Calculated properties

formula, case, functional, remark, result
amorphous In-Ga-Zn-O (In:Ga:Zn = 1:1:2), "O atom (bonded to 1 In and 3 Zn; 2.95 Å from the defect) at interstitial H (charge -1; as H on metal; nearest metals Zn at 1.8 Å, Zn at 1.8 Å, Zn at 2.5 Å, Zn at 2.7 Å and In at 3.0 Å)", HSE06 on r2SCAN geometries, such values missed their lab check; a learned potential made the glass; usually not the lowest form at this charge, ¹⁷O quadrupole coupling C_Q (eQV_zz/h) 3.20 MHz
beta-Ga2O3, "bromine incorporated on the oxygen sublattice, threefold (two octahedral Ga neighbors) O site, charge +1", DFT-r2SCAN, -, smallest eigenvalue of the on-site force-constant matrix of Br 8.5 eV/Å²; middle eigenvalue of the on-site force-constant matrix of Br 10.2 eV/Å²; on-site force constant of Br along the stiffest direction 16.6 eV/Å²